[GGA-PBE] trigonal AlAs3BGa (space group No. 156), +0.8% biaxial strain in the (0001) plane (remark: without LO-TO splitting): maximum zone-center phonon frequency (no LO-TO splitting) = 611 cm⁻¹